{"formula": "Cs2TlTiCl6", "sg": "Fm-3m", "case": "Ru substituting for Ti, 1 in 4", "xc": "CAM-B3LYP", "largest spin moment on one atom [μB]": 0.594}
{"formula": "TaFeRhZn", "sg": "#216", "case": "substitutional W on the Ta site (W_Ta), 1 in 8", "xc": "PBEsol", "substitution energy [eV]": 1.3}
{"formula": "CsKSiF2Br2Cl2", "sg": "#22", "xc": "r2SCAN", "remark": "doubtful", "hole mass (harmonic mean over directions) [m_e]": 1.421}
{"formula": "MgCoCuO3", "sg": "#31", "xc": "PBEsol", "remark": "doubtful", "net moment [μB/atom]": 0.3}
{"formula": "CsBr2", "sg": "I4/mmm", "case": "(110) surface, 3.4 Å film", "xc": "HISS+SOC", "ionization energy [eV]": 6.4}
{"formula": "ScNbPd6", "sg": "P4/mmm", "xc": "HSE06", "density of states within about 0.4 eV of the Fermi level [states/eV per atom]": 0.292}
{"formula": "BaPd6Ge4", "sg": "#187", "case": "substitutional Sn on the Ge site (Sn_Ge) (9-fold site), 1 in 12", "xc": "PBEsol", "density of states within about 0.4 eV of the Fermi level [states/eV per atom]": 0.443}
{"formula": "Ta2W9Mo", "case": "(10-10) film, about 8 Å thick ({211} on the underlying cubic axes), with Nb for the outermost W", "xc": "HSE06", "remark": "doubtful", "density of states within about 0.2 eV of the Fermi level [states/eV per atom]": 0.523}
{"formula": "Ag2AsS3(010)", "sg": "#44", "case": "22.8 Å film", "xc": "r2SCAN", "work function [eV]": 5.6}
{"formula": "MnFeNiGa", "sg": "#216", "xc": "PET-OMat-S (machine-learned potential)", "lowest optical phonon at the zone centre (negative if imaginary) [cm⁻¹]": 213.0}
{"formula": "Si2CGe(100)", "sg": "#42", "case": "5.2 Å film", "xc": "HSE06", "calculated smallest direct gap [eV]": 0.890}
{"formula": "Ta2W3(101)", "sg": "#123", "case": "12.5 Å film", "xc": "EAM (force field)", "surface energy [J/m2]": 2.8}
{"formula": "Pt3Pd7(100)", "sg": "#12", "case": "6.9 Å film", "xc": "HSEsol", "work function [eV]": 5.0}
{"formula": "CaZr5N6", "case": "(010) film, about 15 Å thick ({110} on the underlying cubic axes)", "xc": "r2SCAN", "density of states within about 0.2 eV of the Fermi level [states/eV per atom]": 0.311}
{"formula": "CaO2", "sg": "#205", "xc": "HSE06", "density [g/cm³]": 2.991, "mean distance to the nearest neighbour [Å]": 1.772, "lattice constant a [Å]": 5.429, "mean distance from Ca to its 6 nearest neighbours [Å]": 2.367, "experiment": "CaO2 (I4/mmm): density 3.23 g/cm³"}
{"formula": "La3Au3AsP2H3", "sg": "#146", "xc": "r2SCAN", "transverse speed of sound in a polycrystal [km/s]": 2.348, "elastic Debye temperature [K]": 295.9}
{"formula": "Mg4Cd4S4TeSe3", "sg": "#139", "xc": "PBEsol", "remark": "doubtful: the cell and its end members may not have kept one structure", "energy of mixing from MgCdSSe and MgCdSTe in the P4/mmm structure [meV/atom]": 7.030}
{"formula": "SnPt2STe5", "sg": "#8", "xc": "r2SCAN+D3(BJ)", "volume [Å³/atom]": 26}
{"formula": "MnRhAsO", "sg": "#129", "xc": "PBEsol+DMFT", "largest lasting moment of a d shell in the paramagnet [μB]": 4.661, "largest instantaneous moment of a d shell [μB]": 4.695}
{"formula": "Ga8PAs7", "sg": "I-42m", "case": "Ge substituting for Ga (next to 3 As and 1 P), 1 in 16", "xc": "LDA", "remark": "doubtful: it includes the strain energy of another functional's geometry", "substitution energy [eV]": 1.3}
{"formula": "IrCo4Ni3(11-20)", "sg": "#156", "case": "3.8 Å film", "xc": "r2SCAN", "remark": "doubtful: the cell isn't fully relaxed", "work function [eV]": 4.4}
{"formula": "PrBi2O4I", "sg": "#123", "case": "neutral I vacancy (V_I), 32-atom cell, from the pure elements", "xc": "r2SCAN", "defect formation energy [eV]": 2.6}
{"formula": "Ba4Sr2Ca3", "sg": "#12", "xc": "PBEsol", "calculated band gap [eV]": 0.0}
{"formula": "MgScRhZn(110)", "sg": "#216", "case": "6.8 Å film", "xc": "PBEsol", "calculated band gap [eV]": 0.0}